First-principles data

Calculations on the (0001) manganese(II) nitride surface (R-3c) (9.1 Å film) with MS-B86bl yield a N(E) within ~0.2 eV of E_F of 0.776 states/eV per atom, a spin polarization near the Fermi level of 8.82 % and a highest spin moment of any atom of 3.077 μ_B.

With SevenNet-l3i5 (machine-learned potential), we obtain for a neutral cadmium monovacancy (site 2 of 2) in Cd2Zn4S3Se3 (Pm) (24-atom cell, from the pure elements) an energy of formation of 2.98 eV.

With hybrid DFT (HSE06), we obtain for the (11-20) InAl3N2As2 surface (P3m1) (5.5 Å film) a CBM depth below vacuum of 4.21 eV.

Calculations on the (110) surface of Hf2VC3 (I4/mmm) (9.0 Å film) with r2SCAN+SOC (remark: doubtful: it includes the strain energy of another functional's geometry) yield a specific surface energy of 1.40 J/m2.